DFT results

| compound | space group | case | method | remark | IP [eV] |
|---|---|---|---|---|---|
| MgPb2I6 | C2/m, No. 12 | nanosheet, 3-layer slab | rVV10 | - | 6.1 |
| GaPbIO6(11-20) slab | P312, No. 149 | 5.2 Å thin film | r2SCAN | - | 6.7 |
| In2BiO5 | C2/c | (110) surface, 10.0 Å film | PBEsol | doubtful: the cells may differ in a second way, such as a distortion that only some of them made, so their differences needn't come from the stated change | 6.7 |
| GaAl4PAs4(100) slab | Imm2, No. 44 | 6.0 Å thin film | PBEsol | - | 5.4 |
| potassium cyanamide(100) slab | C2/m, No. 12 | 8.1 Å thin film | PBEsol | - | 3.2 |
| LiSrAs(010) slab | Pnma, No. 62 | 11.2 Å thin film | sX-LDA | - | 3.3 |
| MgAg2GeSe4(100) slab | I-4, No. 82 | 5.9 Å thin film | r2SCAN | - | 5.9 |
| ordered Rb0.5Li0.5Br(001) slab | P4/nmm, No. 129 | 9.6 Å thin film | HISS | - | 6.9 |